DFT results

alpha-aluminium oxide, Al-site Si neighboring Al-site Si, charge -2, C3 symmetry, atom: the defect's Si, with 3 O and 1 Si as neighbours by r2SCAN meta-GGA → maximum eigenvalue of the atom's 3×3 on-site Hessian block (all other atoms frozen) 47.6 eV/Å², middle eigenvalue of the on-site force-constant matrix with all other atoms held fixed 47.5 eV/Å², self-force constant along the softest principal axis with the rest of the lattice frozen 34.4 eV/Å²
monoclinic hafnium dioxide, O-site S neighboring Hf-site Y, charge +3, at a 3-fold site of O, C1 symmetry, atom: the defect's S, with 3 O, 3 Hf and 1 Y as neighbours by r2SCAN meta-GGA (remark: the structure may be metastable in r2SCAN; may depend on the cell's size and k-points) → maximum eigenvalue of the atom's 3×3 on-site Hessian block (all other atoms frozen) 28.6 eV/Å², middle eigenvalue of the on-site force-constant matrix with all other atoms held fixed 20.0 eV/Å², self-force constant along the softest principal axis with the rest of the lattice frozen 11.8 eV/Å²
cadmium(II) telluride, Cd-site Ag neighboring Cd-site Na, charge 0, Cs symmetry, atom: the defect's Na, with 6 Te, 1 Ag and 2 Cd as neighbours by r2SCAN meta-GGA → maximum eigenvalue of the atom's 3×3 on-site Hessian block (all other atoms frozen) 1.81 eV/Å², middle eigenvalue of the on-site force-constant matrix with all other atoms held fixed 1.66 eV/Å², self-force constant along the softest principal axis with the rest of the lattice frozen 1.53 eV/Å²
aluminium nitride, N-site C neighboring an interstitial H atom, charge +4, C1 symmetry, atom: the defect's H, with 1 C as neighbours by r2SCAN meta-GGA (remark: the structure may be metastable in r2SCAN) → maximum eigenvalue of the atom's 3×3 on-site Hessian block (all other atoms frozen) 34.9 eV/Å², middle eigenvalue of the on-site force-constant matrix with all other atoms held fixed 6.13 eV/Å², self-force constant along the softest principal axis with the rest of the lattice frozen 4.26 eV/Å², harmonic zero-point energy difference (H minus D) 96 meV
indium(III) phosphide, P-site N neighboring a P-on-In antisite defect, charge 0, C3v symmetry, atom: the defect's P, with 3 P as neighbours by r2SCAN meta-GGA (remark: further local modes may be missing) → maximum eigenvalue of the atom's 3×3 on-site Hessian block (all other atoms frozen) 9.34 eV/Å², middle eigenvalue of the on-site force-constant matrix with all other atoms held fixed 9.31 eV/Å², self-force constant along the softest principal axis with the rest of the lattice frozen 7.44 eV/Å²
cubic yttrium(III) oxide, Y-site Ge neighboring Y-site Si, charge +2, C1 symmetry, atom: the defect's Si, with 4 O as neighbours by r2SCAN meta-GGA → maximum eigenvalue of the atom's 3×3 on-site Hessian block (all other atoms frozen) 36.7 eV/Å², middle eigenvalue of the on-site force-constant matrix with all other atoms held fixed 36.1 eV/Å², self-force constant along the softest principal axis with the rest of the lattice frozen 31.7 eV/Å²
rhombohedral perovskite lanthanum aluminum oxide, O-site N neighboring Al-site Si, charge 0, C1 symmetry, atom: the defect's Si, with 1 N and 5 O as neighbours by r2SCAN meta-GGA → maximum eigenvalue of the atom's 3×3 on-site Hessian block (all other atoms frozen) 26.8 eV/Å², middle eigenvalue of the on-site force-constant matrix with all other atoms held fixed 21.0 eV/Å², self-force constant along the softest principal axis with the rest of the lattice frozen 20.7 eV/Å²
germanium, Si at a substitutional site neighboring an interstitial F atom, at the measured lattice, charge +1, C1 symmetry, atom: the defect's Si, with 1 F and 3 Ge as neighbours by r2SCAN meta-GGA → maximum eigenvalue of the atom's 3×3 on-site Hessian block (all other atoms frozen) 20.4 eV/Å², middle eigenvalue of the on-site force-constant matrix with all other atoms held fixed 14.6 eV/Å², self-force constant along the softest principal axis with the rest of the lattice frozen 14.3 eV/Å²
4H-carborundum (space group P63mc, No. 186), C-on-Si antisite defect neighboring C-site N, 4H polytype, charge -1, Cs symmetry, atom: the defect's N, with 3 Si as neighbours by r2SCAN meta-GGA → maximum eigenvalue of the atom's 3×3 on-site Hessian block (all other atoms frozen) 30.2 eV/Å², middle eigenvalue of the on-site force-constant matrix with all other atoms held fixed 29.6 eV/Å², self-force constant along the softest principal axis with the rest of the lattice frozen 10.8 eV/Å²
cubic indium sesquioxide, In-site Mg neighboring O-site N, charge +1, C1 symmetry, atom: the defect's Mg, with 5 O and 1 N as neighbours by r2SCAN meta-GGA → maximum eigenvalue of the atom's 3×3 on-site Hessian block (all other atoms frozen) 12.6 eV/Å², middle eigenvalue of the on-site force-constant matrix with all other atoms held fixed 10.5 eV/Å², self-force constant along the softest principal axis with the rest of the lattice frozen 7.73 eV/Å²
cassiterite (stannic oxide), O-site N neighboring Sn-site Nb, charge 0, Cs symmetry, atom: the defect's N, with 1 Nb and 2 Sn as neighbours by r2SCAN meta-GGA → maximum eigenvalue of the atom's 3×3 on-site Hessian block (all other atoms frozen) 35.3 eV/Å², middle eigenvalue of the on-site force-constant matrix with all other atoms held fixed 16.7 eV/Å², self-force constant along the softest principal axis with the rest of the lattice frozen 6.41 eV/Å²
C (space group Fd-3m), N on C's site next to a vacancy of C, charge -2, nearly C3v symmetry, atom: the defect's N, with 3 C as neighbours by r2SCAN meta-GGA → maximum eigenvalue of the atom's 3×3 on-site Hessian block (all other atoms frozen) 45.9 eV/Å², middle eigenvalue of the on-site force-constant matrix with all other atoms held fixed 45.6 eV/Å², self-force constant along the softest principal axis with the rest of the lattice frozen 22.3 eV/Å²
gallium(III) nitride, N-site As neighboring Ga-site Be, charge 0, Cs symmetry, atom: the defect's Be, with 3 N and 1 As as neighbours by r2SCAN meta-GGA → maximum eigenvalue of the atom's 3×3 on-site Hessian block (all other atoms frozen) 12.0 eV/Å², middle eigenvalue of the on-site force-constant matrix with all other atoms held fixed 11.6 eV/Å², self-force constant along the softest principal axis with the rest of the lattice frozen 10.8 eV/Å²
aluminium arsenide, Al-site Si neighboring Al-site Si, charge 0, Cs symmetry, atom: the defect's Si with the longer distance to its nearest As, with 3 As and 3 Al as neighbours by r2SCAN meta-GGA (remark: the defect has a further local mode, which wasn't calculated) → maximum eigenvalue of the atom's 3×3 on-site Hessian block (all other atoms frozen) 11.0 eV/Å², middle eigenvalue of the on-site force-constant matrix with all other atoms held fixed 11.0 eV/Å², self-force constant along the softest principal axis with the rest of the lattice frozen 5.15 eV/Å²
hexagonal germanium oxide, Ge-site Al neighboring an interstitial H atom, charge 0, C1 symmetry, atom: the defect's Al, with 4 O as neighbours by r2SCAN meta-GGA → maximum eigenvalue of the atom's 3×3 on-site Hessian block (all other atoms frozen) 36.5 eV/Å², middle eigenvalue of the on-site force-constant matrix with all other atoms held fixed 33.5 eV/Å², self-force constant along the softest principal axis with the rest of the lattice frozen 15.7 eV/Å²
monoclinic ZrO2 (space group P21/c), N on O's site next to Si on Zr's site, charge +2, at a 3-fold site of O, C1 symmetry, atom: the defect's N, with 1 O, 1 Si and 1 Zr as neighbours by r2SCAN meta-GGA → maximum eigenvalue of the atom's 3×3 on-site Hessian block (all other atoms frozen) 33.5 eV/Å², middle eigenvalue of the on-site force-constant matrix with all other atoms held fixed 22.1 eV/Å², self-force constant along the softest principal axis with the rest of the lattice frozen 7.95 eV/Å²